Calculated properties

compound  case  functional  remark  E_el(product complex) − E_el(separated reactants) [kJ/mol]
Si–Si bond scission by aqueous OH⁻ in SiF3-Si(SiH3)(GeH3)2 (SiGe cluster model)  3 additional explicit H₂O, etchant at 1 mol L⁻¹, associative reaction path  ωB97M-V/SMD//B3LYP-D4  this method missed its lab check  -242.7
Si–O bond cleavage in Si(OH)F2-OSiH3 (a cluster model of SiO2) by OH⁻ in aqueous solution  6 additional explicit H₂O, etchant at 1 mol L⁻¹, associative reaction path  ωB97M-V/SMD//B3LYP-D4  this method missed its lab check  -104.4
the aqueous cleavage of the Zr-N bond of Zr(OH)3-NHZr(OH)3 (a cluster model of the oxidised surface of a nitride of Zr) by HF2⁻  3 further explicit waters, etchant at 1 mol/L, a path on which the metal first binds the new group  ωB97M-V/SMD//B3LYP-D4  this method missed its lab check; includes the metal's uptake of water; the metal may hold too few waters; forms with a further bridge, which can be much lower, were left out  -350.4
the aqueous cleavage of the Si-O bond of Si(OH)2F-OSiH3 (a cluster model of SiO2) by HF2⁻  6 further explicit waters, etchant at 1 mol/L, associative path  ωB97M-V/SMD//B3LYP-D4  this method missed its lab check  -46.8
splitting of the silicon model compound Si(OH)3-SiF3 at the Si-Si bond by the F⁻ anion in water  3 additional explicit H₂O, etchant at 1 mol L⁻¹, associative reaction path  ωB97M-V/SMD//B3LYP-D4  this method missed its lab check  -166.0
HF attack on a SiF3-NHBH2 cluster representing SiBN with Si–N bond rupture in aqueous medium  3 additional explicit H₂O, etchant at 1 mol L⁻¹, associative reaction path  ωB97M-V/SMD//B3LYP-D4  this method missed its lab check  -98.4
Si–Ge bond cleavage in Si(GeH3)(OH)2-GeH3 (a cluster model of SiGe) by HF2⁻ in aqueous solution  1 explicit waters beyond the reactants, c(etchant) = 1 mol/L, associative  ωB97M-V/SMD//B3LYP-D4  this method missed its lab check; with so few waters the separated reactants lie too high, so the etchant seems too reactive  -143.0
aqueous cleavage of the Si-B bond of SiF3-BH3⁻ (a cluster model of boron-doped silicon) by F⁻  3 additional explicit H₂O, etchant at 1 mol L⁻¹, associative reaction path  ωB97M-V/SMD//B3LYP-D4  this method missed its lab check; continuum solvation is poor at so high a charge  -135.8